Calculated properties

NH2/NH-terminated a-Si3N4 (4.3 NH2 nm⁻², 4.3 NH nm⁻²), etch step (*N)Si(OH)3 + H2O(g) + H2O(g) → *NH + H2O(g) + Si(OH)4(g) (H2O breaking the last Si-N back bond, with a second H2O as the proton's relay; once the site has reacted with 2 H2O), at the silicon atom originally bound to oxygen at 1.63, 1.64 and 1.64 Å and to nitrogen at 1.71 Å, with the 1.71 Å bond being cleaved, 1.16 nm² slab model by r2SCAN+rVV10 (remark: one patch of a glass that a learned potential made; one site of one small amorphous model; the surface is metastable, as it has a lower form) → TS imaginary frequency (lower bound) 272 cm⁻¹
α-cristobalite SiO2(101) with 4.9 single silanols per nm², reaction O-Pd(acac)* + N2H4 → O-Pd(NHNH2)* + Hacac (co-reactant's ligand exchange; following O-H* + Pd(acac)2 → O-Pd(acac)* + Hacac; the grafted Pd is bonded to one O and one OH of the surface), 1.63 nm² cell by r2SCAN+rVV10 (remark: so low a frequency is only rough) → TS imaginary frequency (lower bound) 78 cm⁻¹
hydroxylated monoclinic HfO2(001), with 7.6 bridging OH per nm², reaction O-H* + O-BCl2* → (O)2BCl* + HCl (later ligand exchange; following O-H* + BCl3 → O-BCl2* + HCl; the grafted B is bonded to two O of the surface), 1.06 nm² cell by r2SCAN+rVV10 (remark: the saddle covers only part of the step; so low a frequency is only rough) → TS imaginary frequency (lower bound) 89 cm⁻¹
Si(110), with one H on each top Si atom, etch step F2(g) → F (on the site's neighbour Si) + F (on the site's own Si), with the surface's Si-Si parted (the first reaction of F2 near the Si-Si back bond of (*Si)(*SiH)SiF2; once the site has reacted with 1 HF), 1.25 nm² cell by r2SCAN+rVV10 (remark: the saddle may be that of another motion; so low a frequency is only rough) → TS imaginary frequency (lower bound) 59 cm⁻¹
H-covered Si(001)-2×1, reaction CH3(g) + H* → CH4(g) (abstraction by a radical) at a surface Ge atom next to Si, 2.36 nm² cell by r2SCAN+rVV10 (remark: so low a frequency is only rough) → TS imaginary frequency (lower bound) 124 cm⁻¹